Computed values

Crystal & Space group & Theory & Result \\
\hline
Pd$_4$Sb & R$\bar{3}$m, #166 & r2SCAN & density 11.39 g/cm³; energy above competing phases 52 meV/atom; cohesive energy 4.10 eV/atom; states at Fermi level 0.52 per eV per atom \\
wurtzite boron monoarsenide(10$\bar{1}$3) surface & P6$_3$mc, #186 & r2SCAN+rVV10 & surface energy 1.86 J/m2 \\
KBaGaTeO6 & F-43m & HSE06 & calculated least direct gap 1.20 eV \\
Cu$_3$NaS$_2$ & I$\bar{4}$2d, #122 & r2SCAN+rVV10 & shear modulus 15 GPa; Young's modulus 41 GPa \\